First-principles data

According to mBEEF, a neutral Pt-on-Mg antisite (Pt_Mg) in MgHfPtPd [F-43m] (32-atom cell) has a density of states within about 0.4 eV of the Fermi level of 0.515 states/eV per atom.

According to HSE06, a neutral Zr vacancy (V_Zr) (site 2 of 4) in Zr8CN7 [P4/mmm] (32-atom cell) has a density of states within about 0.4 eV of the Fermi level of 0.221 states/eV per atom.

At the LAK level, V2Pd [Fd-3m] shows a density of states within about 0.4 eV of the Fermi level of 0.878 states/eV per atom.

At the r2SCAN+D3(BJ) level, Sb substituting for Se (site 4 of 7) in Hf3Ta2S3Se7 [P3m1] (1 in 21) shows a density of states within about 0.4 eV of the Fermi level of 0.361 states/eV per atom.

At the r2SCAN+SOC level, As substituting for Se (As_Se) (site 4 of 6) in a sheet of PdZrWSe6 (1 in 18) shows a density of states within about 0.4 eV of the Fermi level of 0.260 states/eV per atom.

According to r2SCAN, Pt substituting for Au in CaAu4Cd2 [I4/mmm] (1 in 16) has a density of states within about 0.4 eV of the Fermi level of 0.281 states/eV per atom.

According to HSE06, O substituting for N (O_N) (site 3 of 6) in Nb6WCN6 [Cm] (1 in 12) has a density of states within about 0.4 eV of the Fermi level of 0.070 states/eV per atom.

According to HSE06, a neutral Zr-on-vanadium antisite (Zr_V) in a sheet of Zr2VSe6 (36-atom cell) has a density of states within about 0.4 eV of the Fermi level of 0.080 states/eV per atom, a spin polarisation near the Fermi level of 80.70 %, a net spin moment of the cell of 3 μB and a largest spin moment on one atom of 1.164 μB.